{"compound": "diffusion of the Ru self-interstitial along the coincidence interface of RuAl(110) with O-terminated α-quartz SiO2(0001)", "system": "commensurate 10:6 interface supercell, rotated 0°, SiO₂ strained 1.1%/-1%", "method": "RPBE", "remark": "the same calculation in r2SCAN missed its lab check; an idealized interface; the defect's lowest form includes an antisite, and might come apart; not relaxed in its magnetic state; the interface was relaxed in a higher electronic state", "defect segregation energy, E_seg, from the RuAl bulk to the boundary (negative for attraction) [eV]": -3.96}
{"compound": "reaction of IrCl(CO)₃ with H₂O₂ to form Ir(OOH)(CO)₃ and HCl in the gas phase", "method": "ωB97M-V//ωB97X-D3(BJ)", "remark": "this method missed its lab check on activation energies; the saddle lies below the separated products", "singlet TS enthalpy relative to isolated reactants (T = 298 K) [kJ mol⁻¹]": 53.6}
{"compound": "monoclinic HfO₂", "system": "Lu–F complex (Lu_Hf–F_O), charge +1, spin 1/2, on the O site with 3 Hf at a mean 2.08 Å, about C1 symmetry, nucleus: Lu with 6 O at 2.14 to 2.38 Å and 1 F at 2.22 Å, part of the defect, 2.38 Å from the atom with the most spin", "method": "hybrid DFT (HSE06)", "remark": "the isotropic part lacks core polarization", "¹⁷⁵Lu hyperfine tensor principal value of least absolute size [MHz]": -7.52, "principal ¹⁷⁵Lu hyperfine value (middle in size) [MHz]": -22.6, "principal ¹⁷⁵Lu hyperfine value (largest in size) [MHz]": -23.6}
{"compound": "amorphous In-Zn-O with In:Zn = 2:1", "system": "O atom (neighbours Zn at 2.08 Å (which has 5 O), In at 2.11 Å (6 O), In at 2.11 Å (5 O), In at 2.50 Å (6 O)), defect-free quenched configuration #5", "method": "LAK ΔSCF on r2SCAN geometries", "remark": "not checked against measurements; a learned potential made the glass", "O 1s core-level shift (CLS) from the mean O binding energy in the pristine film [eV]": -0.01}
{"compound": "orthorhombic SrBi₂Ta₂O₉", "space_group": "Cmc2₁", "system": "interstitial Mn atom", "method": "r2SCAN with HSE06 band edges", "remark": "a lower state may be missing; less sure for a partly filled d or f shell; the carriers may be the host's own; a charge may not be stable; the host's gap is unsure", "(6+/5+) defect level above the top of the valence band [eV]": 0.71, "(6+/5+) defect level below the bottom of the conduction band [eV]": 3.05}
{"compound": "zincblende GaAs", "system": "substitutional Au impurity at the Ga site, charge 0, spin 1, about C3v symmetry, nucleus: As with 4 Ga at 2.45 to 2.47 Å, 6.19 Å from the atom with the most spin, mean of 6 alike", "method": "PBEsol on HSE06 geometries", "remark": "the ground state is unsure; sensitive to the k-mesh; rough, as it's sensitive to the k-mesh; the sign means little, as η is near 1", "⁷⁵As NQCC [MHz]": 6.38}
{"compound": "interstitial O at the coincidence interface of tetragonal MoSi2(110) with O-terminated α-quartz SiO2(0001)", "system": "1.59 nm² of interface per solute atom, surface cell ratio 9:7, relative rotation 19°, residual SiO₂ strain 4.4% / 4%", "method": "DFT (r2SCAN)", "remark": "not checked against measurements; an idealized interface, with no sites tried inside the SiO2; the partner has distorted; the fracture surfaces are metastable; the conductor would break within itself first; the bare oxygen-rich face may have a lower form", "bulk-to-free-surface segregation energy of an interstitial solute, bulk MoSi₂ to MoSi₂ fracture surface (negative ⇒ segregation favoured) [eV]": -4.75}
{"compound": "amorphous phase of In-Ga-Zn-O with 1:1:4 cation stoichiometry", "system": "O atom (bonded to 1 In and 3 Zn; 2.68 Å from the defect) at an O vacancy holding two H (charge 0; as two H on metals; the missing O was bonded to 1 In, 1 Ga and 2 Zn; nearest metals Ga at 1.8 Å, Zn at 2.1 Å, In at 2.4 Å, Zn at 2.6 Å and Ga at 3.3 Å)", "method": "DFT (r2SCAN)", "remark": "such values missed their lab check; a learned potential made the glass", "oxygen-17 quadrupolar coupling C_Q [MHz]": -1.64, "asymmetry ηQ of the quadrupole coupling tensor": 0.78}
{"compound": "InAl3P4", "space_group": "P-43m", "system": "interstitial Ta, an ordered alloy", "method": "DD-RSH-CAM", "remark": "a lower state may be missing; spin-orbit coupling matters here, and is left out; less sure for a partly filled d or f shell; a charge may not be stable; this method missed its lab check", "(4+/2+) defect level above the top of the valence band [eV]": 0.21, "(4+/2+) defect level below the bottom of the conduction band [eV]": 2.33}
{"compound": "α-Al2O3", "space_group": "R-3c", "system": "Ga on Al's site next to Y on Al's site, charge +1, spin 1/2, about C1 symmetry, nucleus: Al with 6 O at 1.83 to 1.95 Å, 1.93 Å from the atom with the most spin", "method": "DD-PBE0 on HSE06 geometries", "²⁷Al CQ [MHz]": 3.54, "net unpaired spin inside the atomic Voronoi polyhedron [electrons]": -0.004}
{"compound": "a-SiC:H (42 at.% H, Si₄₀C₄₄H₆₀)", "system": "reaction Si-CH3 + CH3OH → Si-OCH3 + CH4 of one molecule with one Si-CH3 bond, single 1.85 Å bond chosen for low ETS, 4 C around the attacked Si, 3 H and 1 Si around the leaving C, whose other bonds make 105°, 111° and 116° with this one", "method": "r2SCAN+rVV10", "remark": "not checked against measurements; the glass is a bond-switching model", "E(pre-reaction complex) − E(empty glass) − E(free molecule) [eV]": 0.09}
{"compound": "Si(110), with one H on each top Si atom", "system": "etch step (*Si)(*SiH)2Si• + COF2(g) → (*Si)(*SiH)2SiF + COF(g) (the dangling bond taking F from COF2), 1.25 nm² cell", "method": "r2SCAN+rVV10", "product Si-F bond length (new bond) [Å]": 1.62}
{"compound": "HfN (hafnium nitride)", "space_group": "Fm3̄m", "system": "P bound to the Hf vacancy", "method": "DFT (r2SCAN)", "remark": "not checked against measurements; the small cell strains the interstitial, raising its energy", "base-10 logarithm of the number of vacancies per host atom needed to bind half of the phosphorus atoms at 100 °C": -33.3, "base-10 logarithm of the number of vacancies per host atom needed to bind half of the phosphorus atoms at 400 °C": -18.7, "base-10 logarithm of the number of vacancies per host atom needed to bind half of the phosphorus atoms at 800 °C": -12.0}
{"compound": "NbC", "space_group": "Fm-3m", "system": "Os on Nb's site", "method": "RPBE on r2SCAN geometries", "remark": "not checked against measurements; the ideal crystal is unstable in this method", "defect formation energy of dissolved Os, chemical potentials fixed by bulk Os and bulk Nb [eV]": 3.67}
{"compound": "TaSi₂ (tantalum silicide)", "space_group": "P6₂22", "system": "C40 structure, (0001)[011̄0] shear, all other stress components relaxed", "method": "DFT (r2SCAN)", "relative change in shear-plane spacing at 18.8% shear strain [%]": 1.9, "relative change in shear-plane spacing at 19.2% shear strain [%]": 1.9, "relative change in shear-plane spacing at 20.1% shear strain [%]": 1.9, "relative change in shear-plane spacing at 21% shear strain [%]": 2.0}
{"compound": "commensurately strained Al₀.₂₅Ga₀.₇₅N on (0001) GaN", "system": "N atom (bonded to 1 Al at 1.90 Å and 3 Ga at 1.94 to 1.98 Å; 3.2 Å from the defect's centre; 6.0 Å into the Al0.25Ga0.75N from the interface at the Ga face (0001) of GaN) at an N vacancy (charge +1; 6.1 Å into the Al0.25Ga0.75N from the interface at the Ga face (0001) of GaN) in a stack", "method": "r2SCAN ΔSCF on HSE06 geometries", "remark": "atoms' shifts narrowly missed their lab check; one small model of the interface; the alloy is an ordered stand-in", "defect-induced shift in the N 1s binding energy of the same atom [eV]": 0.39}